Calculated properties

At the r²SCAN+U level, MgNi2O4 (Pmma) shows a cell volume per atom of 10 Å³/atom.
According to py-sc-fermi, on r²SCAN's energies with HSE06's band edges, MgZn3S4 (P-43m) has a log₁₀ of the 300 K free-electron density in electrons per cubic centimeter of 5.0, an E_CBM − EF (T = 300 K) of 0.80 eV and a log10 of the dissolved donor concentration in cm⁻³ of 17.8.
According to DFT-r2SCAN, AcPtSn (P-62m) has a crystal density of 11.62 g/cm3, a decomposition energy (negative if stable) of -31 meV/atom, a cohesive energy of 5.24 eV atom⁻¹ and a N(EF) of 0.28 per eV per atom.
At the DFT-HSE06 level, Sr7SnN6 (Pbcn) shows a computed energy band gap of 1.9 eV.